Calculated properties

At the rigid-ion Morse (force field) level, ordered Ge0.5Si0.5O2 (space group Cmmm) (-2% biaxial strain in the (001) plane) shows an energy difference ΔE with respect to the unstrained lattice of 11.38 meV/atom and a ⟨σ∥⟩ (tension positive) of -10.71 GPa. According to r2SCAN, magnesium nitride (space group R-3c) (-1% uniaxial strain along [0001]) has an energy difference ΔE with respect to the unstrained lattice of 0.745 meV/atom and a stress along the uniaxial loading direction (positive for tension) of -1.901 GPa. At the r2SCAN level, CuNbO3 (space group C2/m) (+2% biaxial strain in the (001) plane, other dimensions held) shows an energy difference ΔE with respect to the unstrained lattice of 4.429 meV/atom and a ⟨σ∥⟩ (tension positive) of 2.609 GPa. At the PBEsol level, MgZnIn4O8 (space group F-43m) (-1.5% uniaxial strain along [111]) shows an energy difference ΔE with respect to the unstrained lattice of 1.634 meV/atom and a stress along the uniaxial loading direction (positive for tension) of -2.710 GPa. According to GFN1-xTB (tight binding), PbSe2 (space group I4/mcm) (-0.75% uniaxial strain along [100]) has an energy difference ΔE with respect to the unstrained lattice of 0.366 meV/atom and a stress along the uniaxial loading direction (positive for tension) of -0.651 GPa. According to N12, ordered InAs0.75Sb0.25 (space group R3m) (-0.5% biaxial strain in the (0001) plane) has an energy difference ΔE with respect to the unstrained lattice of 0.537 meV/atom and a ⟨σ∥⟩ (tension positive) of -0.538 GPa. According to r2SCAN, Ba2Bi2O2S3 (space group C2/m) (-2.25% biaxial strain in the (100) plane) has an energy difference ΔE with respect to the unstrained lattice of 6.170 meV/atom and a ⟨σ∥⟩ (tension positive) of -1.827 GPa. At the PBEsol+D3(BJ) level, Li2SiSrTe4 (space group I-42m) (+2.4% biaxial strain in the (001) plane, other dimensions held) shows an energy difference ΔE with respect to the unstrained lattice of 8.209 meV/atom and a ⟨σ∥⟩ (tension positive) of 1.887 GPa. According to PBEsol, BeO (space group P42/mnm) (+4.5% uniaxial strain along [100], other dimensions held) has an energy difference ΔE with respect to the unstrained lattice of 14.51 meV/atom and a stress along the uniaxial loading direction (positive for tension) of 14.20 GPa. At the MACE-MPA-0+D3(BJ) (machine-learned potential) level, In3AsS3 (space group Cm) (+1.5% uniaxial strain along [001]) shows an energy difference ΔE with respect to the unstrained lattice of 0.852 meV/atom and a stress along the uniaxial loading direction (positive for tension) of 0.658 GPa. At the PET-OMAD-S+D3(BJ) (machine-learned potential) level, 1T-HfSe2 (space group P-3m1) (-2.4% uniaxial strain along [11-20], other dimensions held) shows an energy difference ΔE with respect to the unstrained lattice of 4.541 meV/atom and a stress along the uniaxial loading direction (positive for tension) of -2.751 GPa. According to r2SCAN+rVV10, ordered GeSe0.5Te0.5 (space group R3m) (+3% biaxial strain in the (0001) plane, other dimensions held) has an energy difference ΔE with respect to the unstrained lattice of 14.61 meV/atom and a ⟨σ∥⟩ (tension positive) of 2.826 GPa.